An O atom (neighbours In at 2.09 Å (which has 5 O), In at 2.12 Å (6 O), In at 2.17 Å (6 O), In at 2.30 Å (5 O); 2.61 Å from the defect) at interstitial H (charge -1; as H on metal; nearest metals In at 1.9 Å, In at 2.0 Å, In at 2.9 Å, In at 3.1 Å and In at 3.1 Å) in amorphous-phase In2O3 was studied in HSE06 on r2SCAN geometries (remark: such values missed their lab check; a learned potential made the glass; usually not the lowest form at this charge), where its quadrupole coupling C_Q of ¹⁷O equals -3.66 MHz and its field-gradient asymmetry η equals 0.74.
the reaction dmap* + CH3OH* → Hdmap* + CH3O* on Ni(111) (Hdmap: 1-dimethylamino-2-propanol, dmap: 1-dimethylamino-2-propoxide) was studied in rev-vdW-DF2, where its O-H distance in the transition state (breaking bond) equals 1.42 Å, its O-H distance in the transition state (forming bond) equals 1.07 Å, its magnitude of the transition state's imaginary frequency (rigid slab) equals 30 cm-1, its net Bader charge on the adsorbate in the transition state equals -0.53 e and its zero-point correction to the forward barrier equals -0.08 eV.